First-principles data

Calculations on one Sr atom on free-standing monolayer 1H-TaS2 with O in place of one S of the upper face (at the transition state for passing through) with rev-vdW-DF2 yield a height relative to the layer mid-plane (negative below) of -3.44 Å, a net Bader charge of Sr of 1.53 e, a local magnetic moment on the Sr atom from Hirshfeld partitioning of 0.00 μB, a total magnetic moment of 0.0 μB, a d_min(Sr–S) of 2.81 Å and a d_min(Sr–Ta) of 3.33 Å.

With r2SCAN+rVV10, we obtain for one Sr atom on free-standing monolayer GaSe with one Se vacancy in the upper face (where it lands from above) (remark: this method missed its lab check) a height relative to the layer mid-plane (negative below) of 3.72 Å.

With r2SCAN+rVV10, we obtain for lone Sc adatom on a suspended h-BN sheet, one layer thick, with one SW defect (initial adsorption site, atom arriving from below) (remark: this method missed its lab check) a height relative to the layer mid-plane (negative below) of -1.80 Å.

With r2SCAN+rVV10, we obtain for one Zr atom on free-standing monolayer 1H-MoTe2 with O in place of one Te of the upper face (at its deepest site) (remark: at its deepest site the atom has taken the place of one Mo, which it pushed off) a height relative to the layer mid-plane (negative below) of 0.01 Å, a net Bader charge of Zr of 1.69 e, a local magnetic moment on the Zr atom from Hirshfeld partitioning of 0.00 μB, a total magnetic moment of 0.0 μB, a d_min(Zr–O) of 2.03 Å and a d_min(Zr–Mo) of 2.67 Å.

With r2SCAN+rVV10, we obtain for one Hf atom on substrate-free monolayer 1H-WSe2 with an isolated O_Se point defect in the top Se sublayer (initial adsorption site, atom arriving from below) (remark: this method missed its lab check) a height relative to the layer mid-plane (negative below) of -3.38 Å.

With r2SCAN+rVV10, we obtain for one Sc atom on free-standing monolayer 1H-WSe2 with two neighbouring Se vacancies in the upper face (where it lands from below) (remark: this method missed its lab check) a height relative to the layer mid-plane (negative below) of -3.24 Å.

With r2SCAN+rVV10, we obtain for Ta adatom on free-standing 1L 1H-MoSe2 with a V_Mo + 3V_Se defect complex of adjacent sites, cut from the upper face (relaxed adsorption geometry, approach from above) (remark: this method missed its lab check) a height relative to the layer mid-plane (negative below) of 0.23 Å.

With r2SCAN+rVV10, we obtain for one Hf atom on free-standing monolayer 1H-MoTe2 with one Te vacancy in the upper face (where it lands from above) (remark: this method missed its lab check) a height relative to the layer mid-plane (negative below) of 1.86 Å.

Calculations on one Pb atom on substrate-free monolayer 1H-TaS2 with an isolated O_S point defect in the top S sublayer (initial adsorption site, atom arriving from below) with rev-vdW-DF2 (remark: the same calculation in r2SCAN+rVV10 missed its lab check) yield a height relative to the layer mid-plane (negative below) of -3.43 Å.

With r2SCAN+rVV10, we obtain for the system of one Cl atom and an unsupported 1H-MoS2 monolayer with one vacant S site in its upper face (as landed from underneath) a height above the mid-plane of the sheet of -3.47 Å, a net Bader charge of chlorine of -0.25 e, a local magnetic moment of Cl (PAW sphere) of 0.01 μB, a minimum guest-to-sheet chlorine–sulfur distance r_min of 2.10 Å, a maximum atomic displacement Δr_max within the membrane of 0.25 Å and a total spin magnetic moment of 1 μB.